First-principles data

## rock-salt indium nitride(001) surface in No. 225, 9.3 Å thick
LDA results
remark: doubtful
E_vac − EF: 4.57 eV

## rock-salt zirconium nitride(110) surface in No. 225, 8.0 Å thick
PBEsol results
E_vac − EF: 2.94 eV
measured: ZrN (Fm-3m): work function = 3.9 eV

## Ag3CuSn2(010) surface in No. 71, 8.4 Å thick
r2SCAN results
E_vac − EF: 4.39 eV

## ordered Mo0.5W0.5N(11-20) surface in No. 187, 7.1 Å thick
r2SCAN results
E_vac − EF: 4.50 eV

## RhCo(10-10) surface in No. 166, 3.8 Å thick
PBE results
E_vac − EF: 4.72 eV

## TiTaC2(10-10) surface in No. 166, 5.4 Å thick
PBE results
E_vac − EF: 4.21 eV

## Li2IrReO6(11-20) surface in No. 148, 10.3 Å thick
PBE results
E_vac − EF: 5.56 eV

## Be3Ni(100) surface in No. 139, 6.3 Å thick
PBEsol results
E_vac − EF: 4.76 eV

## antifluorite dirhodium phosphide(111) surface, 15.8 Å thick
PBEsol results
E_vac − EF: 4.79 eV

## WSiC2(11-20) surface in No. 156, 4.6 Å thick
optB86b-vdW results
E_vac − EF: 4.60 eV

## TiGeSi(110) surface in No. 22, 6.4 Å thick
PBE results
E_vac − EF: 4.61 eV

## R8 germanium(11-20) surface in No. 148, H-capped slab of thickness 17.5 Å
PBE results
remark: doubtful
E_vac − EF: 4.22 eV

## C54 titanium digermanide(001) surface in No. 70, 6.6 Å thick
PBE results
E_vac − EF: 4.10 eV

## Fe2NiO3(001) surface in No. 139, 6.5 Å thick
PBE results
E_vac − EF: 3.85 eV

## gallium arsenide(11-20) surface in No. 194, 7.5 Å thick
rSCAN results
remark: doubtful
E_vac − EF: 5.59 eV
measured: GaAs (zincblende, F-43m): work function = 4.71 eV

## Y2BNBr2, P substituting for N in a sheet, 1 in 4
PW91 results
remark: doubtful
E_vac − EF: 4.54 eV